DFT results

| compound | symmetry | method | tuned short-range Hartree–Fock exchange fraction [%] | spread of the Wannier function used for tuning [Å²] |
|---|---|---|---|---|
| RuPS | P21/c | an optimally tuned hybrid (PBE-based) | 7.1 | 2.17 |
| S2Sb2Se | P2_1, No. 4 | an optimally tuned hybrid (PBE-based) | 25.0 | 2.86 |
| K3InBr4 | I4/mmm | an optimally tuned hybrid (PBE-based) | 44.0 | 5.02 |
| BiCl3 | P21/c | an optimally tuned hybrid (PBE-based) | 36.1 | 1.35 |
| CsO3Pa | Pm-3m, No. 221 | an optimally tuned hybrid (PBE-based) | 21.3 | 1.85 |
| O5Pb2Se | C2/m, No. 12 | an optimally tuned hybrid (PBE-based) | 18.7 | 3.27 |
| As2Cs2Pt | Cmcm, No. 63 | an optimally tuned hybrid (PBE-based) | 20.0 | 2.05 |
| Li3RbS4Ti | R3m, No. 160 | an optimally tuned hybrid (PBE-based) | 34.5 | 2.03 |
| monoclinic HfO2 | P2_1/c, No. 14 | an optimally tuned hybrid (PBE-based) | 26.7 | 1.07 |
| BaN2Ti | I-42d, No. 122 | an optimally tuned hybrid (PBE-based) | 12.7 | 2.25 |
| BaNa2O6Si2 | P2_1, No. 4 | an optimally tuned hybrid (PBE-based) | 38.5 | 0.91 |
| Ba2OTe | P4/nmm, No. 129 | an optimally tuned hybrid (PBE-based) | 41.3 | 3.46 |
| Cs2SrI2Cl2 | I4/mmm | an optimally tuned hybrid (PBE-based) | 54.1 | 2.66 |
| Cs2I6LiSc | Fm-3m, No. 225 | an optimally tuned hybrid (PBE-based) | 47.1 | 2.65 |
| PbSe | R-3 | an optimally tuned hybrid (PBE-based) | 24.0 | 3.98 |
| LiNOTh | R-3m, No. 166 | an optimally tuned hybrid (PBE-based) | 17.8 | 2.11 |
| PbSn2BrF5 | Cm | an optimally tuned hybrid (PBE-based) | 38.1 | 1.90 |
| Br6Rb3Y | R3, No. 146 | an optimally tuned hybrid (PBE-based) | 51.5 | 1.78 |
| O2Rb2 | Immm, No. 71 | an optimally tuned hybrid (PBE-based) | 35.9 | 1.86 |
| F3SrTl | P4/nmm, No. 129 | an optimally tuned hybrid (PBE-based) | 37.2 | 3.05 |
| F6HfNa2 | R3, No. 146 | an optimally tuned hybrid (PBE-based) | 46.0 | 0.60 |
| defect chalcopyrite ZnGa2S4 | I-4 | an optimally tuned hybrid (PBE-based) | 29.2 | 2.04 |
| Se2W | P-6m2, No. 187 | an optimally tuned hybrid (PBE-based) | 4.2 | 4.23 |
| Na5TlS4 | Pmn21 | an optimally tuned hybrid (PBE-based) | 32.0 | 2.06 |
| GeSi2O6 | C2 | an optimally tuned hybrid (PBE-based) | 35.2 | 1.36 |
| Cs2PbTa2O7 | Fmm2 | an optimally tuned hybrid (PBE-based) | 22.9 | 1.94 |
| defect chalcopyrite Ga2HgS4 | I-4, No. 82 | an optimally tuned hybrid (PBE-based) | 26.1 | 2.30 |